Calculated properties

amorphous SiO2 with 4.1 OH per nm², bis(ethylcyclopentadienyl)ruthenium adsorbed on a full inhibitor layer of (3-aminopropyl)triethoxysilane (bound by APTES + H* → SiC7H18NO2* + C2H6O; 1.4 per nm²), 1.45 nm² cell / rev-vdW-DF2//r2SCAN+rVV10 (remark: not checked against measurements; one patch of a glass that a learned potential made; the slab has a lower form) / adsorption energy for molecular (undissociated) adsorption, negative if favourable: -0.78 eV
amorphous In$_{2}$O$_{3}$, In atom (neighbours O at 2.03, 2.05, 2.06 and 2.12 Å; nearest metal In at 3.33 Å; 2.32 Å from the defect) at an O vacancy (charge +2; the missing O was bonded to 4 In; nearest metals In at 2.2 Å, In at 2.3 Å, In at 2.3 Å, In at 2.7 Å and In at 3.6 Å) / HSE06 ΔSCF on r2SCAN geometries (remark: not checked against measurements; a learned potential made the glass; includes a lasting rearrangement of the glass; without the cell's charged background, about 0.2 eV higher per unit of positive charge) / In 3d XPS binding energy shift vs. the mean over In atoms in the defect-free film: 0.10 eV
amorphous In-Ga-Zn oxide (In:Ga:Zn = 1:1:4), O atom (bonded to 1 In and 3 Zn; 3.34 Å from the defect) at an O vacancy holding one H (charge -1; as H on metal; the missing O was bonded to 1 Ga and 2 Zn; nearest metals Zn at 1.6 Å, Zn at 1.7 Å, Zn at 2.1 Å, Zn at 2.2 Å and Zn at 3.3 Å) / r²SCAN (remark: such values missed their lab check; a learned potential made the glass; it may ionize in a larger cell; metals trap two of the electrons, and in HSE06 such forms are almost never as stable as charge +1; includes a lasting rearrangement of the glass) / C_Q(¹⁷O): 2.43 MHz / electric-field-gradient (EFG) asymmetry η: 0.29
W [Im-3m], Hf on W's site / RPBE (remark: the same calculation in PBEsol missed its lab check) / isotropic elastic dipole (positive for lattice expansion): 7.1 eV
N on O's site in amorphous InGaZnO4 of low density (5.24 g/cm³), mean over sites / HSE06 (relaxed in HSE06) (remark: a learned potential made the glass; not checked against measurements, and a related check on crystals missed) / effective electron correlation energy (U): 0.49 eV
GaN (wurtzite), B content 8.33% of cation sites, (0001)-oriented film at -2% biaxial strain, single Ga$_{44}$B$_{4}$N$_{48}$ special quasirandom structure / HSE06 on r2SCAN+rVV10 geometries (remark: this method missed its lab check) / calculated bandgap (counting any defect levels): 3.57 eV
InGaZnO4 (R3m) with S on 6.25% of the O sites (3.1×10²¹ cm⁻³), crystal with Ga and Zn in separate layers, periodic array of neutral dopants, site beside 1 Ga and 3 Zn, at the undoped r2SCAN lattice, site symmetry 3m, no spin-orbit coupling / r²SCAN (remark: not checked against measurements; another form is close in energy, and other methods may prefer it) / root-mean-square matrix element for electron scattering by dopants, multiplied by the cell volume, at wavevector transfer 1.12 Å⁻¹ and 2.69 eV from the band edge: 32 eV Å³
hydroxylated monoclinic HfO2(001), with 7.6 bridging OH per nm², after replacing 5.7 OH per nm² by Cl, 1.05 nm² cell / r2SCAN+rVV10 / q_Hf from Bader analysis before modification, averaged over surface Hf that will bond to 1 added Cl: 2.71 e / q_Hf from Bader analysis, averaged over surface Hf with 1 bonded added Cl, after modification: 2.67 e / pre-modification average Hf–O back-bond distance (bonds that remain unbroken) at surface Hf sites that bind 1 added Cl: 2.142 Å / mean d(Hf–O) of intact back bonds, post-modification, surface Hf with 1 added Cl: 2.106 Å
bare Ru(0001), band of the in-plane vibration of H bonded to three Ru (the higher in wavenumber of 2 such; one mode per cell) at the reacting site after the step N2H4 → NHNH2* + H* (N2H4 dissociates at a bond to H), 1.0 nm² cell / r2SCAN+rVV10 (remark: such values missed their lab check in r2SCAN+rVV10; the product may have lower forms) / harmonic frequency ω: 819 cm^-1 / harmonic frequency ω of the deuterated analog (D for H): 579 cm^-1
hydroxylated α-Al$_{2}$O$_{3}$(0001) surface with 15.3 bridging OH groups per nm², band of the Al-O stretch of OH bonded to two Al (mixed with the motion of the slab's own bonds; one mode per cell) at the reacting site after the step O-H* + SiMe3Cl → O-SiMe3* + HCl, cell area 1.4 nm² / rev-vdW-DF2 (remark: the product may have lower forms) / average interatomic distance in the bonds that stretch: 1.815 Å
a (001) superlattice of rutile TiO2 and SnO2, 3 and 1 cation planes in turn, stress-free, space group Imma, the ideal rutile cell's axes a ≤ b, single domain at 0 K and fixed strain / r2SCAN+rVV10 with PBEsol's Born charges and ε∞ (remark: this method missed its lab check; undoped rutile TiO2 comes out much too soft) / lowest principal static dielectric constant: 34.0 / middle principal value of the diagonalised static permittivity tensor: 167 / largest eigenvalue of the static dielectric tensor: 206
Mg and Si co-doped wurtzite GaN (12.5% and 12.5% of cation sites, respectively), zero stress, one Ga$_{36}$Mg$_{6}$Si$_{6}$N$_{48}$ special quasirandom structure (SQS), single-domain / r²SCAN (remark: not checked against measurements) / piezoelectric tensor component e$_{33}$: 0.81 C/m² / piezoelectric tensor component e$_{31}$: -0.41 C/m² / piezoelectric tensor component e$_{15}$: -0.28 C/m² / piezoelectric modulus e$_{31}$,f of a laterally clamped film: -0.62 C/m²
Ti(NH$_{2}$)(HI)I$_{3}$* fragmentation step giving Ti(NH$_{2}$)I$_{3}$* + HI* on a TiN(100) slab with an N/Ti mixed termination / harmonic transition-state theory on r2SCAN+rVV10//rev-vdW-DF2 (remark: the same calculation in rev-vdW-DF2 missed its lab check on barriers; a pose with a barely broken bond is lower; the path may rise further; only an estimate, as no saddle converged) / log10 of the forward rate coefficient in s⁻¹ at 200 °C: 12.1 / log10 of the forward rate coefficient in s⁻¹ at 300 °C: 12.2 / log10 of the forward rate coefficient in s⁻¹ at 400 °C: 12.2
amorphous In-Ga-Zn oxide (In:Ga:Zn = 2:3:1), Ga atom (bonded to 5 O; 3.56 Å from the defect) at an O vacancy holding one H (charge +1; as H on metal; the missing O was bonded to 1 In and 2 Ga; nearest metals Ga at 1.8 Å, In at 2.2 Å, Ga at 2.9 Å, Ga at 3.4 Å and Ga at 3.6 Å) / r²SCAN (remark: such values missed their lab check; a learned potential made the glass; includes a lasting rearrangement of the glass) / nuclear quadrupole coupling constant C_Q of ⁷¹Ga: 10.6 MHz / electric-field-gradient (EFG) asymmetry η: 0.28
O vacancy near the amorphous SiO$_{2}$/amorphous InGaZnO$_{4}$ interface, a-InGaZnO$_{4}$, 4.3 Å from interface 2, 4-Zn-bonded site, E$_{F}$ at a-InGaZnO$_{4}$ VBM, chemical potential from the O$_{2}$ molecule / HISS (remark: one site in one model; a nearby site is lower; a lower state of another sort isn't counted; not converged with the cell's size; a lower structure may be missing; not checked against measurements) / formation energy, charge state +2: -2.61 eV
elemental silicon, $\mathrm{V_{Si}}$-$\mathrm{As_{Si}}$, ground-state configuration in each charge state / HSEsol / minimum principal component of the elastic dipole tensor for q = 0 (positive = expansive): -24.2 eV / intermediate eigenvalue of the elastic dipole tensor in charge state 0 (positive for lattice expansion): -7.0 eV / largest principal value of the elastic dipole tensor in charge state 0 (positive for lattice expansion): -0.8 eV